Calculated properties

Q: What does r²SCAN + spin-orbit coupling + Boltzmann transport with a constant mean free path give for LaOs2Si2 (space group I4/mmm) (r2SCAN structure) (remark: the same calculation in r2SCAN missed its lab check; so anisotropic that a polycrystal's value can lie far from the mean)?
A: The normal Hall coefficient at 295 K (low field along a, negative for n-type conduction) is 3.50 ×10⁻¹⁰ m³/C, the 295 K low-field ordinary Hall coefficient (B along c, electrons negative, holes positive) is 2.00 ×10⁻¹⁰ m³/C and the direction-averaged ordinary low-field Hall coefficient R_H at 295 K (negative for electrons) is 3.00 ×10⁻¹⁰ m³/C.

Task: estimate the HSE06 + Boltzmann transport with a constant relaxation time result for rock salt YAs (relaxed using the r2SCAN functional) (remark: the same calculation in r2SCAN missed its lab check on Hall coefficients for a constant mean free path; the mean Hall coefficient's sign depends on the scattering that is assumed).
Answer: ordinary low-field Hall coefficient R_H at 295 K (negative for electrons) -15.2 ×10⁻¹⁰ m³/C

Q: What does HSE06 + Boltzmann transport with a constant mean free path give for epsilon-AuSn2 (r2SCAN-optimized geometry with lattice parameters a < b < c) (remark: the same calculation in r2SCAN missed its lab check; the mean Hall coefficient's sign depends on the scattering that is assumed)?
A: The normal Hall coefficient at 295 K (low field along a, negative for n-type conduction) is 8.00 ×10⁻¹⁰ m³/C, the ordinary low-field Hall coefficient R_H for B ∥ b at 295 K (negative for electrons) is 4.21 ×10⁻¹⁰ m³/C, the 295 K low-field ordinary Hall coefficient (B along c, electrons negative, holes positive) is -7.28 ×10⁻¹⁰ m³/C and the direction-averaged ordinary low-field Hall coefficient R_H at 295 K (negative for electrons) is 1.64 ×10⁻¹⁰ m³/C.

Q: What does PBEsol + Boltzmann transport with a constant mean free path give for ZrCuSiP (space group P4/nmm) (r2SCAN structure) (remark: the same calculation in r2SCAN missed its lab check; a component's sign depends on the scattering that is assumed; so anisotropic that a polycrystal's value can lie far from the mean)?
A: The normal Hall coefficient at 295 K (low field along a, negative for n-type conduction) is -11.5 ×10⁻¹⁰ m³/C, the 295 K low-field ordinary Hall coefficient (B along c, electrons negative, holes positive) is -0.614 ×10⁻¹⁰ m³/C and the direction-averaged ordinary low-field Hall coefficient R_H at 295 K (negative for electrons) is -7.88 ×10⁻¹⁰ m³/C.

Task: estimate the HSE06 + Boltzmann transport with a constant relaxation time result for Na (space group Im-3m) (r2SCAN structure) (remark: the same calculation in r2SCAN missed its lab check on Hall coefficients for a constant mean free path).
Answer: ordinary low-field Hall coefficient R_H at 295 K (negative for electrons) -2.35 ×10⁻¹⁰ m³/C

Q: What does PBEsol + Boltzmann transport with a constant mean free path give for ScAg2 (space group I4/mmm) (r2SCAN structure) (remark: the same calculation in r2SCAN missed its lab check; the mean Hall coefficient's sign depends on the scattering that is assumed)?
A: The normal Hall coefficient at 295 K (low field along a, negative for n-type conduction) is -1.58 ×10⁻¹⁰ m³/C, the 295 K low-field ordinary Hall coefficient (B along c, electrons negative, holes positive) is 3.11 ×10⁻¹⁰ m³/C and the direction-averaged ordinary low-field Hall coefficient R_H at 295 K (negative for electrons) is -0.017 ×10⁻¹⁰ m³/C.

Task: estimate the r²SCAN + spin-orbit coupling + Boltzmann transport with a constant mean free path result for BaPtSn3 (space group I4mm) (relaxed using the r2SCAN functional) (remark: the same calculation in r2SCAN missed its lab check).
Answer: normal Hall coefficient at 295 K (low field along a, negative for n-type conduction) 0.612 ×10⁻¹⁰ m³/C, 295 K low-field ordinary Hall coefficient (B along c, electrons negative, holes positive) 2.78 ×10⁻¹⁰ m³/C and direction-averaged ordinary low-field Hall coefficient R_H at 295 K (negative for electrons) 1.33 ×10⁻¹⁰ m³/C

Task: estimate the r²SCAN + Boltzmann transport with a constant relaxation time result for Heusler Ni2CuSb (relaxed using the r2SCAN functional) (remark: this method missed its lab check on Hall coefficients for a constant mean free path; the lattice has imaginary phonons at 295 K in one or more functionals).
Answer: ordinary low-field Hall coefficient R_H at 295 K (negative for electrons) 0.367 ×10⁻¹⁰ m³/C

Q: What does r²SCAN + spin-orbit coupling + Boltzmann transport with a constant mean free path give for Zr2Al3 (space group Fdd2) (r2SCAN-optimized geometry with lattice parameters c < a < b) (remark: the same calculation in r2SCAN missed its lab check; so anisotropic that a polycrystal's value can lie far from the mean)?
A: The normal Hall coefficient at 295 K (low field along a, negative for n-type conduction) is 4.70 ×10⁻¹⁰ m³/C, the ordinary low-field Hall coefficient R_H for B ∥ b at 295 K (negative for electrons) is 2.52 ×10⁻¹⁰ m³/C, the 295 K low-field ordinary Hall coefficient (B along c, electrons negative, holes positive) is 6.67 ×10⁻¹⁰ m³/C and the direction-averaged ordinary low-field Hall coefficient R_H at 295 K (negative for electrons) is 4.63 ×10⁻¹⁰ m³/C.

Task: estimate the r²SCAN + Boltzmann transport with a constant relaxation time result for YPtSn (space group Pnma) (relaxed using the r2SCAN functional, b the shortest axis and c the longest) (remark: this method missed its lab check on Hall coefficients for a constant mean free path; a component's sign depends on the scattering that is assumed; so anisotropic that a polycrystal's value can lie far from the mean).
Answer: normal Hall coefficient at 295 K (low field along a, negative for n-type conduction) 8.42 ×10⁻¹⁰ m³/C, ordinary low-field Hall coefficient R_H for B ∥ b at 295 K (negative for electrons) 0.473 ×10⁻¹⁰ m³/C, 295 K low-field ordinary Hall coefficient (B along c, electrons negative, holes positive) 4.77 ×10⁻¹⁰ m³/C and direction-averaged ordinary low-field Hall coefficient R_H at 295 K (negative for electrons) 4.55 ×10⁻¹⁰ m³/C

Task: estimate the r²SCAN + Boltzmann transport with a constant mean free path result for L12 NbRu3 (relaxed using the r2SCAN functional) (remark: this method missed its lab check).
Answer: ordinary low-field Hall coefficient R_H at 295 K (negative for electrons) 0.782 ×10⁻¹⁰ m³/C

Q: What does HSE06 + Boltzmann transport with a constant relaxation time give for Pt2CuAl (space group P4/mmm) (relaxed using the r2SCAN functional) (remark: the same calculation in r2SCAN missed its lab check on Hall coefficients for a constant mean free path)?
A: The normal Hall coefficient at 295 K (low field along a, negative for n-type conduction) is 2.23 ×10⁻¹⁰ m³/C, the 295 K low-field ordinary Hall coefficient (B along c, electrons negative, holes positive) is 8.36 ×10⁻¹⁰ m³/C and the direction-averaged ordinary low-field Hall coefficient R_H at 295 K (negative for electrons) is 4.28 ×10⁻¹⁰ m³/C.

Task: estimate the PBEsol + Boltzmann transport with a constant relaxation time result for CsRh2As2 (space group I4/mmm) (relaxed using the r2SCAN functional) (remark: the same calculation in r2SCAN missed its lab check on Hall coefficients for a constant mean free path; so anisotropic that a polycrystal's value can lie far from the mean).
Answer: normal Hall coefficient at 295 K (low field along a, negative for n-type conduction) -5.07 ×10⁻¹⁰ m³/C, 295 K low-field ordinary Hall coefficient (B along c, electrons negative, holes positive) -6.31 ×10⁻¹⁰ m³/C and direction-averaged ordinary low-field Hall coefficient R_H at 295 K (negative for electrons) -5.48 ×10⁻¹⁰ m³/C

Q: What does r²SCAN + spin-orbit coupling + Boltzmann transport with a constant mean free path give for Lu2Mo2C3 (space group C2/m) (r2SCAN-relaxed structure, b < c < a) (remark: the same calculation in r2SCAN missed its lab check; the mean Hall coefficient's sign depends on the scattering that is assumed; so anisotropic that a polycrystal's value can lie far from the mean)?
A: The direction-averaged ordinary low-field Hall coefficient R_H at 295 K (negative for electrons) is 1.76 ×10⁻¹⁰ m³/C.

Q: What does PBEsol + Boltzmann transport with a constant relaxation time give for FeAl6 (space group Cmcm) (r2SCAN structure, axes b < a < c) (remark: the same calculation in r2SCAN missed its lab check on Hall coefficients for a constant mean free path; a component's sign depends on the scattering that is assumed; so anisotropic that a polycrystal's value can lie far from the mean)?
A: The normal Hall coefficient at 295 K (low field along a, negative for n-type conduction) is -0.302 ×10⁻¹⁰ m³/C, the ordinary low-field Hall coefficient R_H for B ∥ b at 295 K (negative for electrons) is 4.25 ×10⁻¹⁰ m³/C, the 295 K low-field ordinary Hall coefficient (B along c, electrons negative, holes positive) is 21.1 ×10⁻¹⁰ m³/C and the direction-averaged ordinary low-field Hall coefficient R_H at 295 K (negative for electrons) is 8.35 ×10⁻¹⁰ m³/C.

Task: estimate the PBEsol + Boltzmann transport with a constant mean free path result for K2Au3 (space group Immm) (r2SCAN-optimized geometry with lattice parameters a < b < c) (remark: the same calculation in r2SCAN missed its lab check; a component's sign depends on the scattering that is assumed; so anisotropic that a polycrystal's value can lie far from the mean).
Answer: normal Hall coefficient at 295 K (low field along a, negative for n-type conduction) -5.01 ×10⁻¹⁰ m³/C, ordinary low-field Hall coefficient R_H for B ∥ b at 295 K (negative for electrons) -6.05 ×10⁻¹⁰ m³/C, 295 K low-field ordinary Hall coefficient (B along c, electrons negative, holes positive) 0.586 ×10⁻¹⁰ m³/C and direction-averaged ordinary low-field Hall coefficient R_H at 295 K (negative for electrons) -3.49 ×10⁻¹⁰ m³/C

Q: What does HSE06 + Boltzmann transport with a constant relaxation time give for TaReSi (space group Ima2) (r2SCAN structure, axes c < a < b) (remark: the same calculation in r2SCAN missed its lab check on Hall coefficients for a constant mean free path)?
A: The normal Hall coefficient at 295 K (low field along a, negative for n-type conduction) is 6.53 ×10⁻¹⁰ m³/C, the ordinary low-field Hall coefficient R_H for B ∥ b at 295 K (negative for electrons) is -11.1 ×10⁻¹⁰ m³/C, the 295 K low-field ordinary Hall coefficient (B along c, electrons negative, holes positive) is 5.99 ×10⁻¹⁰ m³/C and the direction-averaged ordinary low-field Hall coefficient R_H at 295 K (negative for electrons) is 0.484 ×10⁻¹⁰ m³/C.

Q: What does PBEsol + Boltzmann transport with a constant relaxation time give for D023-ZrGa3 (relaxed using the r2SCAN functional) (remark: the same calculation in r2SCAN missed its lab check on Hall coefficients for a constant mean free path; so anisotropic that a polycrystal's value can lie far from the mean)?
A: The normal Hall coefficient at 295 K (low field along a, negative for n-type conduction) is -4.87 ×10⁻¹⁰ m³/C, the 295 K low-field ordinary Hall coefficient (B along c, electrons negative, holes positive) is -2.40 ×10⁻¹⁰ m³/C and the direction-averaged ordinary low-field Hall coefficient R_H at 295 K (negative for electrons) is -4.05 ×10⁻¹⁰ m³/C.

Q: What does r²SCAN + spin-orbit coupling + Boltzmann transport with a constant relaxation time give for ScNiGe (space group Pnma) (r2SCAN structure, axes b < a < c) (remark: the same calculation in r2SCAN missed its lab check on Hall coefficients for a constant mean free path; so anisotropic that a polycrystal's value can lie far from the mean)?
A: The normal Hall coefficient at 295 K (low field along a, negative for n-type conduction) is 6.20 ×10⁻¹⁰ m³/C, the ordinary low-field Hall coefficient R_H for B ∥ b at 295 K (negative for electrons) is 1.73 ×10⁻¹⁰ m³/C, the 295 K low-field ordinary Hall coefficient (B along c, electrons negative, holes positive) is 2.14 ×10⁻¹⁰ m³/C and the direction-averaged ordinary low-field Hall coefficient R_H at 295 K (negative for electrons) is 3.36 ×10⁻¹⁰ m³/C.

Q: What does r²SCAN + spin-orbit coupling + Boltzmann transport with a constant relaxation time give for YCoGa5 (space group P4/mmm) (relaxed using the r2SCAN functional) (remark: the same calculation in r2SCAN missed its lab check on Hall coefficients for a constant mean free path; the mean Hall coefficient's sign depends on the scattering that is assumed)?
A: The normal Hall coefficient at 295 K (low field along a, negative for n-type conduction) is 0.591 ×10⁻¹⁰ m³/C, the 295 K low-field ordinary Hall coefficient (B along c, electrons negative, holes positive) is -2.46 ×10⁻¹⁰ m³/C and the direction-averaged ordinary low-field Hall coefficient R_H at 295 K (negative for electrons) is -0.426 ×10⁻¹⁰ m³/C.

Task: estimate the HSE06 + Boltzmann transport with a constant mean free path result for ScRh3 (space group Pm-3m) (r2SCAN structure) (remark: the same calculation in r2SCAN missed its lab check; the mean Hall coefficient's sign depends on the scattering that is assumed).
Answer: ordinary low-field Hall coefficient R_H at 295 K (negative for electrons) 0.113 ×10⁻¹⁰ m³/C

Q: What does r²SCAN + Boltzmann transport with a constant relaxation time give for La3PbC (space group Pm-3m) (relaxed using the r2SCAN functional) (remark: this method missed its lab check on Hall coefficients for a constant mean free path)?
A: The ordinary low-field Hall coefficient R_H at 295 K (negative for electrons) is -7.51 ×10⁻¹⁰ m³/C.

Task: estimate the r²SCAN + Boltzmann transport with a constant relaxation time result for ScCoB4 (space group Pbam) (r2SCAN-optimized geometry with lattice parameters c < a < b) (remark: this method missed its lab check on Hall coefficients for a constant mean free path; the mean Hall coefficient's sign depends on the scattering that is assumed).
Answer: normal Hall coefficient at 295 K (low field along a, negative for n-type conduction) 2.42 ×10⁻¹⁰ m³/C, ordinary low-field Hall coefficient R_H for B ∥ b at 295 K (negative for electrons) 6.33 ×10⁻¹⁰ m³/C, 295 K low-field ordinary Hall coefficient (B along c, electrons negative, holes positive) -3.48 ×10⁻¹⁰ m³/C and direction-averaged ordinary low-field Hall coefficient R_H at 295 K (negative for electrons) 1.76 ×10⁻¹⁰ m³/C

Q: What does LAK + Boltzmann transport with a constant relaxation time give for LuPtP (space group P-6m2) (relaxed using the r2SCAN functional) (remark: the same calculation in r2SCAN missed its lab check on Hall coefficients for a constant mean free path; the lattice has imaginary phonons at 295 K in one or more functionals; a component's sign depends on the scattering that is assumed)?
A: The normal Hall coefficient at 295 K (low field along a, negative for n-type conduction) is 0.310 ×10⁻¹⁰ m³/C, the 295 K low-field ordinary Hall coefficient (B along c, electrons negative, holes positive) is 13.7 ×10⁻¹⁰ m³/C and the direction-averaged ordinary low-field Hall coefficient R_H at 295 K (negative for electrons) is 4.78 ×10⁻¹⁰ m³/C.